DFT results

1. a-InGaZnO$_{4}$, O atom (bonded to 1 In, 1 Ga and 1 Zn; to 1 In, 1 Ga and 2 Zn without the defect; 3.89 Å from the defect) at an O vacancy holding one H (charge -1; as H on metal; the missing O was bonded to 1 In, 1 Ga and 2 Zn; nearest metals Zn at 1.9 Å, Zn at 2.1 Å, In at 2.7 Å, Ga at 2.7 Å and Zn at 3.1 Å): HSE06 on r2SCAN geometries (remark: such values missed their lab check; a learned potential made the glass; metals trap two of the electrons, and in HSE06 such forms are almost never as stable as charge +1) ¹⁷O quadrupole coupling constant (C_Q) 3.87 MHz
2. hydroxylated α-Al2O3(0001), with 15.3 bridging OH per nm², reaction O-MoCl4* + H2O → O-MoCl3(OH)* + HCl (co-reactant's ligand exchange; following O-H* + MoCl5 → O-MoCl4* + HCl; the grafted Mo is bonded to one O of the surface), 1.37 nm² cell: transition-state theory on HSE06-D3(BJ)//r2SCAN+rVV10 (remark: r2SCAN+rVV10 missed its lab check on barriers; the products lie above the transition state) log10(k/s⁻¹) from the adsorbed state at 300 °C 4.7, log10(k/s⁻¹) from the adsorbed state at 400 °C 5.8
3. wurtzite AlN (space group P63mc), Y on Al's site next to a vacancy of Al, in its lowest form at each charge: HSE06 (remark: not checked against measurements) hydrostatic strain-induced shift in formation energy for charge state q = -1 at ΔV/V = -1.5%, with E$_{F}$ at the valence band maximum 284 meV, hydrostatic strain-induced shift in formation energy for charge state q = -1 at ΔV/V = +1.5%, with E$_{F}$ at the valence band maximum -295 meV, strain-induced shift in formation energy under -2% in-plane biaxial strain on (001), q = -1, E$_{F}$ = E$_{VBM}$ 1060 meV, strain-induced shift in formation energy under +2% in-plane biaxial strain on (001), q = -1, E$_{F}$ = E$_{VBM}$ -1168 meV, ΔE$_{form}$ (-1% strain, uniaxial stress ∥ [100], q = -1, E$_{F}$ at VBM, most stable orientation) 174 meV, ΔE$_{form}$ (+1% strain, uniaxial stress ∥ [100], q = -1, E$_{F}$ at VBM, most stable orientation) -221 meV
4. the reaction (CH3)3CN* → CH3C(CH2)(CH3)N* + H* on Si-terminated tetragonal MoSi2(112) precovered with 16.9 Si per nm², 1.24 nm² cell: harmonic transition-state theory on rev-vdW-DF2 (remark: this method missed its lab check on clean surfaces' barriers; the surface itself rearranges; the layer rearranges into a lower form than its reference; the layer has a lower arrangement that the search missed; counts from the reactant's rearranged layer) log10(k$_{1}$/s⁻¹), forward step, T = 200 °C -7.7, log10(k$_{1}$/s⁻¹), forward step, T = 300 °C -4.2, log10(k$_{1}$/s⁻¹), forward step, T = 400 °C -1.7, log₁₀(k_−1/s⁻¹), reverse step, per site with θ = 1 for each reacting adsorbate, T = 300 °C -9.8
5. wet-etch step in which aqueous F⁻ breaks the Si-H bond on silicon (modeled as the cluster Si(SiH$_{3}$)$_{2}$(OH)-H), 3 added explicit waters, c(etchant) = 1 mol/L, along the associative path: r2SCAN-D4/SMD//B3LYP-D4 (remark: this method missed its lab check) overall free-energy barrier ΔG‡ (25 °C, largest climb from the reactants or any earlier minimum) 63.1 kJ mol⁻¹, log10 of the per-bond transition state theory rate in s⁻¹ at 25 °C in 1 M etchant 1.7
6. ZnTe (space group F-43m), Ag on Zn's site, with the pure elements as reservoirs: HSE06 (remark: not checked against measurements) defect formation energy with E$_{F}$ halfway between the VBM and CBM 0.87 eV, equilibrium charge state for a mid-gap Fermi level -1 e, defect formation energy at the valence band maximum (q = 0) 1.76 eV, defect formation energy at the valence band maximum (q = -1) 2.03 eV
7. hydroxylated α-cristobalite SiO$_{2}$(101) with 4.9 single silanols per nm², reaction O-AlMe2* + H → O-AlMe(CH2)* + H2 (hydrogen abstraction by a radical; following O-H* + AlMe3 → O-AlMe2* + CH4; the grafted Al is bonded to one O and one OH of the surface), A = 1.63 nm² per surface cell: r2SCAN+rVV10 (remark: not checked against measurements) adsorption energy before reaction (negative if bound) -0.09 eV, reaction energy after desorption of the gaseous product, relative to the separated reactants -0.27 eV, E(adsorbed products) − E(separated reactants), before desorption -0.34 eV, E$_{des}$ of the gaseous product 0.07 eV
8. m-HfO$_{2}$ (space group P21/c) with substitutional Ta at 12.5% of cation sites and N at 6.25% of anion sites, stress-free, Hf$_{28}$Ta$_{4}$O$_{60}$N$_{4}$ SQS supercell, one configuration: r2SCAN+rVV10 effective coordination of Ta atoms 6.6, mean interatomic distance from Ta to its bonded neighbors 2.069 Å, effective coordination of Hf atoms 6.7, mean interatomic distance from Hf to its bonded neighbors 2.126 Å, effective coordination of O atoms 3.4, mean interatomic distance from O to its bonded neighbors 2.120 Å